DFT results

## AlN (P63mc), (10-10) cleavage through a layer of substitutional Te on N sites, B4 structure, planar density of tellurium atoms 1.62/nm², equivalent to 1 in 4 primitive cells of the plane, zero net cell charge, atomic layers 1.79 Å apart at the cleavage plane, each half ending in Al and N
PBEsol on rescaled r2SCAN geometries results
remark: not checked against measurements; may depend on the slab's thickness
relaxed ΔW_sep per Te atom (bulk-to-surface E_seg, negative if embrittling): -7.29 eV
relative change in relaxed cleavage energy compared with the pristine crystal: -40.1 %
relaxed W_sep (total for the two surfaces): 2.81 J m⁻²